{"formula": "diamond cubic Si", "case": "antimony–tellurium complex (SbSi–TeSi), net spin 0 μB at charge +1 and 1 μB at charge 0", "xc": "r2SCAN", "remark": "it has rearranged away from the named sites; depends on the cell's size; such barriers missed their lab check, and real ones can be far lower", "electron capture barrier from Marcus theory (initial charge state +1) [eV]": 0.01}
{"formula": "α-cristobalite SiO2(101) surface with 4.9 single silanol groups per nm²", "case": "band of the bend of OH bonded to Si (mixed with the Si-O stretch of OH bonded to Si; the lower in wavenumber of 2 such; one mode per cell) at the reacting site before the step Hf-O-H* + AlMe3 → Hf-O-AlMe2* + CH4 (earlier: HfCl4 binds at O-H and loses Cl as HCl, then H2O replaces the grafted group's Cl with OH, releasing HCl (three times)), 1.6 nm² cell", "xc": "PBEsol", "remark": "not checked against measurements", "IR band intensity per simulation cell (electric field along the surface normal) [km/mol]": 5.3}
{"formula": "bare Cu(111)", "case": "O atom (in CO; bonded to C) of the adsorbed product of the step Ni(CO)4 → Ni(CO)3* + CO*, coverage 1.14 per nm²", "xc": "r2SCAN ΔSCF on r2SCAN+rVV10 geometries", "remark": "its lab check passed, but had no case like this; the product may have lower forms", "BE(O 1s) relative to the Fermi edge with single-line experimental calibration [eV]": 531.32}
{"formula": "H transfer to the surface (SiH2Cl2* → SiHCl2* + H*) on the Si-terminated Mo3Si(110) slab with a preadsorbed Cl layer of 8.9 atoms nm⁻²", "case": "1.35 nm² cell", "xc": "rev-vdW-DF2", "remark": "this method missed its lab check on clean surfaces' barriers; the barrier may be too low, as DFT didn't follow the whole path", "E_TS − E(gas-phase reactant) [eV]": 1.63}
{"formula": "hydroxylated (-111) surface of monoclinic HfO2 with 2.3 terminal and 2.3 bridging OH groups per nm²", "case": "C atom (bonded to 3 H and C; one of 6 alike) of intact adsorbed Mo(NtBu)2(NMe2)2, coverage 0.57 per nm²", "xc": "PBEsol ΔSCF on r2SCAN+rVV10 geometries", "remark": "its lab check passed, but had no case like this", "C 1s core-level binding energy (CLBE, from the surface's pre-adsorption vacuum level, aligned to one measured peak) [eV]": 289.80}
{"formula": "bixbyite Y2O3", "case": "aluminum–oxygen complex (Al_Y–O_i), charge -2, on the Y site with 6 O at 2.25 to 2.33 Å", "xc": "r2SCAN", "net Bader charge of one oxygen atom located 0.9 Å from the centre of the defect [e]": -1.50, "net Bader charge of one oxygen atom located 2.0 Å from the centre of the defect [e]": -1.56, "average Bader charge of 2 O atoms 2.1 Å from the defect center [e]": -1.56, "average Bader charge of 3 Y atoms 2.6 Å from the defect center [e]": 2.21, "net Bader charge of one oxygen atom located 3.1 Å from the centre of the defect [e]": -1.45, "average Bader charge of 2 O atoms 3.2 Å from the defect center [e]": -1.44}
{"formula": "Ga2O3 in the amorphous phase", "case": "Ga atom (with a share of the trapped electrons; neighbours O at 1.88, 1.94 and 1.94 Å; nearest metal Ga at 2.41 Å; 3.41 Å from the defect) at interstitial H (charge -1; as a hydroxyl; nearest metals Ga at 2.4 Å, Ga at 2.5 Å, Ga at 2.7 Å, Ga at 3.3 Å and Ga at 3.3 Å)", "xc": "r2SCAN", "remark": "not checked against measurements; a learned potential made the glass; metals trap two of the electrons; includes a lasting rearrangement of the glass; without the cell's charged background, about 0.2 eV higher per unit of positive charge; with the core hole its sign may differ", "ΔE_B(Ga 1s, initial state) with respect to the pristine-film Ga average [eV]": -0.35, "initial-state Ga 1s core-level binding energy shift relative to the same atom in the defect-free structure [eV]": -0.19}
{"formula": "bare Mo(110)", "case": "band of the wag of NH2 bonded to Mo and N (one mode per cell) at the reacting site after the step N2H4 → NHNH2* + H* (N2H4 dissociates at a bond to H), 1.1 nm² cell", "xc": "rev-vdW-DF2", "remark": "such values missed their lab check in r2SCAN+rVV10; the product may have lower forms", "harmonic wavenumber [cm-1]": 1045}
{"formula": "H abstraction from N2H4* forming NH2NH* and H* on Ir(111) functionalized with 1.9 acac per nm²", "case": "1.61 nm² cell, acac: acetylacetonate", "xc": "harmonic transition-state theory on r2SCAN+rVV10//rev-vdW-DF2", "remark": "the same calculation in rev-vdW-DF2 missed its lab check on clean surfaces' barriers; any barrier to entering the layer is left out", "decadic logarithm of the reactive sticking coefficient at 300 °C in the absence of blocking by the layer": 0.0}
{"formula": "homogeneous gas-phase protolytic reaction between Ta(CH3)Cl2F2 and HF producing TaCl2F3 and CH4", "xc": "CCSD(T)//ωB97X-D3(BJ)", "remark": "the same calculation in ωB97M-V missed its lab check on activation energies; its basis overbinds saddles with such heavy atoms, so the barrier is probably too low", "enthalpic barrier at 298 K from infinitely separated reactants along the singlet reaction path [kJ mol⁻¹]": 13.1}
{"formula": "gaseous TaF2(OH)", "case": "name: difluoro(hydroxo)tantalum", "xc": "G0W0@ωB97X-D3(BJ)//ωB97X-D3(BJ)", "remark": "not checked against measurements", "ionization energy of occupied level 1, counted from the highest, degenerate levels grouped [eV]": 7.2, "ionization energy of occupied level 2, counted from the highest, degenerate levels grouped [eV]": 13.7, "ionization energy of occupied level 3, counted from the highest, degenerate levels grouped [eV]": 15.5, "ionization energy of occupied level 4, counted from the highest, degenerate levels grouped [eV]": 15.8, "ionization energy of occupied level 5, counted from the highest, degenerate levels grouped [eV]": 16.7, "ionization energy of occupied level 6, counted from the highest, degenerate levels grouped [eV]": 19.0}
{"formula": "wurtzite GaN", "sg": "P63mc", "case": "tungsten replacing gallium (WGa), charge +1, 2 unpaired electrons, no free-carrier scattering, 1e20 defects/cm³", "xc": "PBEsol (partly with r2SCAN force constants) + T-matrix and Boltzmann transport", "remark": "the same calculation in r2SCAN missed its lab check on dopants that give free carriers; the defect's scattering is probably a little low; leaves out scattering by the defect's spin or reorientation; from a small supercell, whose images affect the defect strongly", "mean phonon-defect scattering rate at 1 THz (force-constant perturbation only) [ns⁻¹]": 0.11, "mean phonon-defect scattering rate at 1.5 THz (force-constant perturbation only) [ns⁻¹]": 0.62, "mean phonon-defect scattering rate at 2 THz (force-constant perturbation only) [ns⁻¹]": 2.4, "mean phonon-defect scattering rate at 3 THz (force-constant perturbation only) [ns⁻¹]": 44, "mean phonon-defect scattering rate at 4 THz (force-constant perturbation only) [ns⁻¹]": 56, "mean phonon-defect scattering rate at 6 THz (force-constant perturbation only) [ns⁻¹]": 27}